Calculated properties

compound, symmetry, theory, m*_DOS (electrons) [m0], conduction band effective density of states N_c at 300 K [cm⁻³], energy of the next conduction band above the lowest one [eV], effective mass (holes) [m0], density-of-states mass m_d* for holes [m0], effective density of states in the valence band at 300 K [cm⁻³]
CsYMgCl6, P312, r2SCAN+rVV10, 6.7, 4.3e+20, 0.11, 6.0, 13, 1.1e+21